Simulation summary

chalcopyrite MgSiP2 (I-42d), Hf substituting for Mg, 1 in 10 by r2SCAN+rVV10 => net spin magnetisation per cell 1.926 μ_B, largest local spin magnetic moment μ$_{spin}$ 0.736 μ_B
(001) Mn$_{2}$Ge surface (I4/mmm, No. 139), film thickness 18.4 Å by PBEsol => mean NN distance 2.450 Å, slab thickness between the outermost nuclei 15.81 Å, shortest nearest-neighbor distance 2.421 Å
CsYIn$_{2}$Br$_{6}$ (R3, No. 146), neutral indium monovacancy (V$_\text{In}$) (site 2 of 2), 30-atom simulation cell by DD-r2SCANH => calculated electronic gap between occupied and empty levels 2.243 eV, net spin magnetisation per cell 1 μ_B, largest local spin magnetic moment μ$_{spin}$ 0.407 μ_B
La$_{3}$Ir$_{2}$ (R$\bar{3}$, No. 148) by r2SCAN => electronic DOS in a window of about ±0.4 eV centered on the Fermi energy 0.780 states/eV per atom
(100) HfCoSi surface (P4/nmm, No. 129), film thickness 5.5 Å by HISS (remark: doubtful: it includes the strain energy of another functional's geometry) => surface energy 2.9 J/m2
CaInVF$_{6}$ (P312, No. 149), neutral copper at an interstitial site (Cu$_\text{i}$), 27-atom supercell, referenced to the pure elements by r2SCAN (remark: doubtful: it includes the strain energy of another functional's geometry) => E$_{form}$ 2.0 eV
NbCoAl (I4mm, No. 107), substitutional titanium on the niobium site (Ti$_\text{Nb}$), site fraction 1/9 by HSE06 (remark: doubtful: it includes the strain energy of another functional's geometry) => ΔE$_{sub}$ -0.2 eV
Bi$_{2}$Si$_{3}$O$_{9}$ (P6$_{3}$/m, No. 176), substitutional ruthenium on the bismuth site (Ru$_\text{Bi}$), site fraction 1/4 by optPBE-vdW => ΔE$_{sub}$ 3.9 eV
TiAuAl2 (P4/mmm), neutral Ti vacancy, 32-atom cell, from the pure elements by PBEsol => E$_{form}$ 1.9 eV
ZrCuSi (Pnma), (001) surface, 10.8 Å film by r2SCAN+SOC => workfunction 3.4 eV
TaMnGe (P$\bar{6}$2m, No. 189), substitutional tungsten on the tantalum site (W$_\text{Ta}$), site fraction 1/9 by MACE-MPA-0 (machine-learned potential) => ΔE$_{sub}$ 1.1 eV
ZrTi$_{3}$Ni$_{4}$Ge$_{4}$ (P$\bar{4}$3m, No. 215) by RPA@r2SCAN => E$_{mix}$ (ref. TiNiGe and ZrNiGe, both F$\bar{4}$3m) 16.43 meV per atom